Calculated properties

compound	system	functional	remark	thermochemical threshold energy at 0 K [eV]
gas-phase dissociative ionization e⁻ + GeCp(OH) → GeCp + OH⁺ + 2 e⁻	-	r²SCAN-D4//ωB97X-D3(BJ)	not checked against measurements	17.24
gas-phase dissociative ionization e⁻ + WMe4 → WMe3⁺ + CH3 + 2 e⁻	-	r²SCAN-D4//ωB97X-D3(BJ)	not checked against measurements; a ground state's spin is unsure	9.71
the gas-phase dissociative ionization e⁻ + Mo(NtBu)2H → Mo(NtBu)H⁺ + NtBu + 2 e⁻	-	r²SCAN-D4//ωB97X-D3(BJ)	not checked against measurements; the double hybrid and the other functionals disagree	11.23
gas-phase dissociative electron attachment e⁻ + AsH2(OiPr) → AsH(OiPr)⁻ + H	-	CCSD(T)//ωB97X-D3(BJ)	not checked against measurements	1.87
the gas-phase ion-pair formation e⁻ + RhO(OH)2 → RhO(OH)⁺ + OH⁻ + e⁻	-	ωB97M-V//ωB97X-D3(BJ)	not checked against measurements	10.56
gas-phase dissociative electron attachment e⁻ + Mo(NtBu)(OH)2 → Mo(OH)2 + NtBu⁻	-	PBE0-D3(BJ)//ωB97X-D3(BJ)	not checked against measurements; a ground state's spin is unsure	4.32
electron-attachment-induced dissociation of gaseous AuF into F⁻ and a neutral gold atom	-	ωB97M-V//ωB97X-D3(BJ)	not checked against measurements	-0.27
gas-phase electron–SiH2FI collision process yielding the SiH2I⁺ fragment ion, a neutral F atom and 2 free electrons	-	CCSD(T)//ωB97X-D3(BJ)	not checked against measurements	14.03
the gas-phase ion-pair formation e⁻ + Al(OSiH3) → Al⁺ + SiH3O⁻ + e⁻	-	B2GP-PLYP-D3(BJ)//ωB97X-D3(BJ)	not checked against measurements	8.66
the gas-phase dissociative ionization e⁻ + InMe(OAc) → InMe⁺ + OAc + 2 e⁻	-	CCSD(T)//ωB97X-D3(BJ)	not checked against measurements	10.35
gas-phase ion-pair formation e⁻ + Mo(NtBu)2Br → Mo(NtBu)Br⁻ + NtBu⁺ (rearranged) + e⁻	-	B2GP-PLYP-D3(BJ)//ωB97X-D3(BJ)	not checked against measurements; spin-contaminated	9.54
gas-phase dissociative electron attachment e⁻ + HfCpF2 → HfF2 + Cp⁻	-	r²SCAN-D4//ωB97X-D3(BJ)	not checked against measurements; the spin-orbit correction may lower a closed shell slightly too much	2.74
F⁻ + C2F2⁺ ion-pair channel of gas-phase C2F3 under electron impact	parent molecule: trifluorovinyl radical	CCSD(T)//ωB97X-D3(BJ)	not checked against measurements	10.90
gas-phase dissociative electron attachment e⁻ + RhCp(PMe3) → RhCp⁻ + PMe3	-	ωB97M-V//ωB97X-D3(BJ)	not checked against measurements; a ground state's spin is unsure	1.32
Cl⁻ + Zn(OAc)⁺ ion-pair channel of gas-phase ZnCl(OAc) under electron impact	-	ωB97M-V//ωB97X-D3(BJ)	not checked against measurements	8.82
gas-phase electron-impact dissociative ionization BH2(NH3) + e⁻ → NH3⁺ + BH2 + 2e⁻	-	CCSD(T)//ωB97X-D3(BJ)	not checked against measurements	11.42
H atom elimination from InHFCl upon gas-phase electron capture to leave the InFCl⁻ anion	-	CCSD(T)//ωB97X-D3(BJ)	not checked against measurements	-0.39
gas-phase ion-pair formation e⁻ + GeCl3(NHMe) → GeCl3⁻ + NHMe⁺ (rearranged) + e⁻	-	r²SCAN-D4//ωB97X-D3(BJ)	not checked against measurements	5.49
dissociative electron attachment to gas-phase SiHBr2I yielding I⁻ and SiHBr2	-	r²SCAN-D4//ωB97X-D3(BJ)	not checked against measurements	-0.05
H⁻ + SiBr2I⁺ ion-pair channel of gas-phase SiHBr2I under electron impact	-	r²SCAN-D4//ωB97X-D3(BJ)	not checked against measurements	10.32
dissociative electron capture by gaseous BH2(OH2) to form the BH2⁻ anion and neutral H2O	-	PBE0-D3(BJ)//ωB97X-D3(BJ)	not checked against measurements; a ground state's spin is unsure; the neutral has a lower form	0.26
gas-phase dissociative electron attachment e⁻ + SnMe(OMe) → Sn(OMe) + CH3⁻	-	B2GP-PLYP-D3(BJ)//ωB97X-D3(BJ)	not checked against measurements	2.48
gas-phase dissociative ionization e⁻ + ZnMe(OAc) → Zn(OAc) + CH3⁺ + 2 e⁻	-	B2GP-PLYP-D3(BJ)//ωB97X-D3(BJ)	not checked against measurements	12.84
the gas-phase dissociative electron attachment e⁻ + C3H8 → iPr⁻ + H	parent molecule: propane	ωB97M-V//ωB97X-D3(BJ)	not checked against measurements	4.42
dissociative (e,2e) reaction of gas-phase MoBr5 leading to neutral MoBr4 and the Br⁺ ion	-	PBE0-D3(BJ)//ωB97X-D3(BJ)	not checked against measurements	13.01
gas-phase ion-pair formation e⁻ + HfF4(NHMe2) → HfF4⁻ + HNMe2⁺ + e⁻	-	B2GP-PLYP-D3(BJ)//ωB97X-D3(BJ)	not checked against measurements	9.05
the gas-phase dissociative ionization e⁻ + LaH(vinyl)2 → La(vinyl)2 + H⁺ + 2 e⁻	-	PBE0-D3(BJ)//ωB97X-D3(BJ)	not checked against measurements	16.48
gas-phase dissociative electron attachment e⁻ + InH2Et → InH2⁻ + C2H5	-	r²SCAN-D4//ωB97X-D3(BJ)	not checked against measurements	0.90
gas-phase dissociative ionization e⁻ + AlCl(NMe2) → Al(NMe2) + Cl⁺ + 2 e⁻	-	PBE0-D3(BJ)//ωB97X-D3(BJ)	not checked against measurements	16.40
gas-phase ion-pair formation e⁻ + Co(CO)2(NO)(NCMe) → Co(CO)2(NO)⁻ + MeCN⁺ + e⁻	NCMe: acetonitrile	B2GP-PLYP-D3(BJ)//ωB97X-D3(BJ)	not checked against measurements	11.48
gas-phase dissociative ionization e⁻ + BMe2(NHMe) → BMe2 + NHMe⁺ (rearranged) + 2 e⁻	-	PBE0-D3(BJ)//ωB97X-D3(BJ)	not checked against measurements	11.50
dissociative electron capture by gaseous Zn(SiH3)2 to form the Zn(SiH3)⁻ anion and neutral SiH3	-	CCSD(T)//ωB97X-D3(BJ)	not checked against measurements	1.57